Calculations on Au₂TcBr₆ in No. 87 with r²SCAN+rVV10 yield a maximum atomic magnetic moment μ_max of 2.10 Bohr magnetons, a saturation magnetic polarisation Js of 0.00 T and an energy of the lowest non-ferromagnetic order relative to the ferromagnetic state of -7 meV per magnetic atom.